Calculations on Ca2TaMoO6 (P21/m) with DFT-HSE06 yield a magnetic moment per atom of 0.00 μB/atom.
With DFT-r2SCAN, we obtain for Sr4LaFe4CrO15 (Cm) (remark: with most of the surface rearranged) a Wulff shape elongation of 1.01, a flatness of the equilibrium crystal shape of 1.067, a surface area fraction of the dominant form on the equilibrium crystal shape of 18 %, an area-averaged γ of the equilibrium crystal shape (ECS) of 1.16 J m⁻², a 5 nm particle formation energy of -2.368 eV per atom and a Wulff crystal sphericity of 0.95.
With r²SCAN+rVV10, we obtain for the (100) face of Nb3Ge (P42/n) a surface formation energy of 2.59 J m⁻².
Calculations on RbBaAg2Te4 (I4mm) with DFT-r2SCAN yield a theoretical density of 6.02 g cm⁻³, an energy above the convex hull of competing phases of 0 meV atom⁻¹, a cohesive energy of 3.07 eV per atom and a density of states at the Fermi level of 0.25 per eV per atom.